{"compound": "RbFrBr2", "space_group": "No. 166", "method": "r²SCAN+rVV10", "E_form [eV/atom]": -1.96}
{"compound": "Sc5Te6", "space_group": "P-3m1", "method": "r²SCAN+rVV10", "nearest-neighbour bond length d(Sc–Te) [angstrom]": 2.91}
{"compound": "alpha-magnesium pyrovanadate", "space_group": "No. 14", "method": "r²SCAN", "average partial charge on magnesium by Bader partitioning [e]": 1.77, "average partial charge on vanadium by Bader partitioning [e]": 2.28, "average partial charge on oxygen by Bader partitioning [e]": -1.16}
{"compound": "PbCaBr4", "space_group": "No. 12", "method": "HSE", "calculated bandgap energy [eV]": 3.96}
{"compound": "SnRuMg", "space_group": "No. 74", "method": "r²SCAN", "unscreened Drude plasma frequency ħω_p [eV]": 4.23, "smallest eigenvalue of the unscreened plasma frequency tensor [eV]": 3.63, "position of the lowest plasmon resonance [eV]": 15.34, "solar absorptance of an opaque sample [%]": 47, "visible transmittance T_vis at a film thickness of 10 nm [%]": 41, "hyperbolic bandwidth [eV]": 0.00}
{"compound": "Cu2ZrSc", "space_group": "No. 123", "method": "r²SCAN", "elastic constant C11 [GPa]": 146, "elastic constant C12 [GPa]": 87.6, "elastic constant C13 [GPa]": 86.7, "elastic constant C33 [GPa]": 156, "elastic constant C44 [GPa]": 43.7, "elastic constant C66 [GPa]": 44.7}
{"compound": "ZnF2·4H2O", "space_group": "Pca21", "method": "r²SCAN+rVV10", "distance to the convex hull [meV per atom]": 0.0, "cohesive energy (E_coh) [eV/atom]": 3.63, "volumetric mass density [g/cm3]": 2.42, "experiment": "density = 2.309 g/cm³"}
{"compound": "C8H24N4O20P4", "space_group": "No. 2", "method": "r²SCAN+rVV10", "volume per atom [Å³ per atom]": 9.0}